Computed values

Calculations on ordered Mg0.5Zn0.5O(11-20) surface in P3m1 (6.5 Å film) with PBE (remark: doubtful: it includes the strain energy of another functional's geometry) yield a surface energy σ of 1.3 J/m².
Calculations on sodium bismuth disulfide(100) surface in Fdd2 (8.1 Å film) with PET-OMAD-S (machine-learned potential) yield a surface energy σ of 0.4 J/m².
With LDA, we obtain for a (10-10)-oriented surface of scandium aluminum nitride Sc2AlN3 in P-3m1 (8.1 Å film) (remark: doubtful: it includes the strain energy of another functional's geometry) a surface energy σ of 3.5 J/m².
With PBEsol, we obtain for the (100) surface of Ti2Pt2AlAs in Pmn21 (5.8 Å film) (remark: doubtful: the cells may differ in a second way, such as a distortion that only some of them made, so their differences needn't come from the stated change) a surface energy σ of 1.8 J/m².
Calculations on body-centered cubic columbium(111) surface (4.7 Å film) with EAM (force field) yield a surface energy σ of 2.3 J/m². Experimentally, Nb (Im-3m) has a mean surface energy of 2.1 J/m² (high temperature, printed temperature unit doubtful).
With WC, we obtain for intermetallic SrAu2(11-20) surface in P6/mmm (4.8 Å film) (remark: doubtful: it includes the strain energy of another functional's geometry) a surface energy σ of 1.1 J/m².
With PBE, we obtain for CuAu-I-type NiMn(110) surface (6.1 Å film) a surface energy σ of 1.8 J/m².
With PBE, we obtain for ordered Ga0.6Al0.4P(11-20) surface in R3m (7.8 Å film) a surface energy σ of 0.8 J/m².
With PBEsol, we obtain for intermetallic Mo2Ga5(100) surface in P4/mbm (13.7 Å film) (remark: doubtful: it includes the strain energy of another functional's geometry) a surface energy σ of 1.7 J/m².
With PBE, we obtain for AuCu3-type YIn3(111) surface in Pm-3m (7.9 Å film) (remark: doubtful: it includes the strain energy of another functional's geometry) a surface energy σ of 0.7 J/m².
With MACE-MPA-0 (machine-learned potential), we obtain for a (100)-oriented surface of titanium molybdenum carbide TiMoC in I-4m2 (4.2 Å film) a surface energy σ of 2.1 J/m².
Calculations on the (110) surface of MoNi4 in I4/m (4.1 Å film) with PBE yield a surface energy σ of 2.5 J/m².
Calculations on a (110)-oriented surface of thortveitite (scandium pyrosilicate) in C2/m (15.2 Å film) with PBE (remark: doubtful: it includes the strain energy of another functional's geometry) yield a surface energy σ of 0.8 J/m².
Calculations on a (10-10)-oriented surface of tungsten titanium carbide WTiC2 in R-3m (5.3 Å film) with PET-OMAD-S (machine-learned potential) yield a surface energy σ of 3.5 J/m².
With non-SCC DFTB (tight binding), we obtain for β-trisilicon tetranitride(0001) surface (4.3 Å film) a surface energy σ of 1.6 J/m². Experimentally, Si3N4 (phase not stated) has a mean surface energy of 1.8 J/m² (clean powder).
With SevenNet-l3i5 (machine-learned potential), we obtain for the (110) surface of zinc-blende TiC in F-43m (10.0 Å film) a surface energy σ of 1.8 J/m². As measured, TiC (Fm-3m) has a mean surface energy of 1.19 J/m² (polycrystal).
With PBEsol, we obtain for β-cobalt monoaluminide(110) surface (6.0 Å film) a surface energy σ of 2.5 J/m².
With MEAM (force field), we obtain for intermetallic MnFe2(010) surface in Cmmm (6.0 Å film) a surface energy σ of 2.1 J/m².
Calculations on a (010)-oriented surface of indium gallium aluminum arsenide InGa2Al3As6 in Cm (18.3 Å film) with PET-OMAD-S (machine-learned potential) yield a surface energy σ of 0.7 J/m².
Calculations on trilithium arsenide(111) surface in Pm-3m (11.4 Å film) with MACE-MPA-0 (machine-learned potential) yield a surface energy σ of 0.4 J/m².
With PET-OMAD-S+D3(BJ) (machine-learned potential), we obtain for a (110)-oriented surface of sodium silver oxide NaAgO in I4/mmm (13.2 Å film) a surface energy σ of 0.6 J/m².
With PBEsol, we obtain for a (100)-oriented surface of barium nickel sulfide BaNiS2 in P4/nmm (8.7 Å film) a surface energy σ of 0.7 J/m².
Calculations on a (10-10)-oriented surface of greenockite (cadmium monosulfide) (3.6 Å film) with revPBE+D3(BJ) (remark: doubtful: it includes the strain energy of another functional's geometry) yield a surface energy σ of 0.5 J/m².
Calculations on TlBiSeTe(11-20) surface in R3m (4.4 Å film) with PBE yield a surface energy σ of 0.2 J/m².
With SevenNet-0 (machine-learned potential), we obtain for a (100)-oriented surface of tantalum ruthenium oxide TaRuO4 in Cmmm (6.4 Å film) a surface energy σ of 1.2 J/m².
With EAM (force field), we obtain for fcc palladium(001) surface (17.7 Å film) a surface energy σ of 1.4 J/m². When Pd (fcc, Fm-3m) is measured, the mean surface energy is 2.1 J/m².
With PET-OMat-S (machine-learned potential), we obtain for AgAuSSe(11-20) surface in R3m (8.0 Å film) a surface energy σ of 0.1 J/m².
Calculations on BaFe2PAs(100) surface in I4mm (5.8 Å film) with PBEsol (remark: doubtful) yield a surface energy σ of 1.6 J/m².
With LDA, we obtain for the (11-20) surface of LiNbO3-type ZnSnO3 in R3c (5.4 Å film) (remark: doubtful: it includes the strain energy of another functional's geometry) a surface energy σ of 1.7 J/m².
With PBE, we obtain for a (100)-oriented surface of titanium iridium oxide TiIrO4 in Cmmm (9.6 Å film) (remark: doubtful: it includes the strain energy of another functional's geometry) a surface energy σ of 1.3 J/m².
Calculations on α-trilithium nitride(10-10) surface (9.4 Å film) with PBE (remark: doubtful: it includes the strain energy of another functional's geometry) yield a surface energy σ of 0.5 J/m².
With PET-OMAD-S (machine-learned potential), we obtain for Al2B3As5(11-20) surface in R3m (5.4 Å film) a surface energy σ of 0.8 J/m².